Simulation summary

- low-density amorphous structure of InGaZnO4 at 5.53 grams per cubic centimetre, Zn atom (neighbours O at 1.93, 2.02 and 2.06 Å; H at 1.82 Å; nearest metal Ga at 3.10 Å; 1.82 Å from the defect) at an O vacancy holding one H (charge +1; as H on metal; the missing O was bonded to 1 In, 1 Ga and 1 Zn; nearest metals Zn at 1.9 Å, In at 2.1 Å, Ga at 2.7 Å, Zn at 3.4 Å and Zn at 3.4 Å): r2SCAN ΔSCF (remark: not checked against measurements; a learned potential made the glass; includes a lasting rearrangement of the glass; without the cell's charged background, about 0.2 eV higher per unit of positive charge) ΔBE(Zn 2p) relative to the Zn mean in the defect-free film 0.73 eV